When FeNi in Pm-3m is calculated with DFT-PBE (remark: doubtful: the cell is unstable against strain in DFT), the C11 is 119.7 GPa, the C12 is 203.5 GPa and the C44 is 81.63 GPa.
We ran DFT (LDA) on HfWCSi in R3m (remark: doubtful: it includes the strain energy of another functional's geometry) and found that its ΔHf is -0.36 eV atom⁻¹.
We ran r²SCAN0 on AlAs2B in P-4m2 and found that its theoretical energy gap is 2.15 eV.
When Al2PbS4 in Cccm (ε_biax = +2% in the (001) plane, all other strains zero) is calculated with DFT (LDA), the theoretical energy gap is 2.34 eV.
We ran PBE+D3(BJ) on AlB3N4 in Pmm2 and found that its ΔHf is -0.81 eV atom⁻¹.
We ran DFT-PBE on Br4Tl2Zn in P21 and found that its CBM effective mass is 0.91 m₀.
We ran r²SCAN+rVV10 on LiCH3O3 in Pna21 ((001) plane strained biaxially by -1.5%) and found that its lowest optical-branch frequency at the BZ center (negative for an imaginary mode) is 43.54 cm-1.
We ran DFT-r2SCAN on Hf3GeO8 in P-4m2 and found that its V/N is 10.7 A^3/atom.
When orthorhombic barium carbonate in Pnma is calculated with rSCAN, the CBM effective mass is 0.91 m₀.
When HfO8Si2Sn in Cmmm is calculated with DFT-PBE, the harmonic mean of the directional hole effective masses is 1.600 m₀, the GH is 124.8 GPa and the polycrystalline Young's modulus (Hill) is 316.8 GPa.
We ran WC on Mg2Ni in I4/mcm (under 20 GPa) and found that its D(E) averaged from about 0.4 eV below to about 0.4 eV above EF is 0.363 states/eV per atom.
We ran WC on Co3NiSi4 in R3 ((0001) plane strained biaxially by +3%) and found that its D(E) averaged from about 0.2 eV below to about 0.2 eV above EF is 0.403 states/eV per atom, its E_strained − E_unstrained is 24.79 meV per atom and its average in-plane normal stress (+ tensile, − compressive) is 11.72 GPa.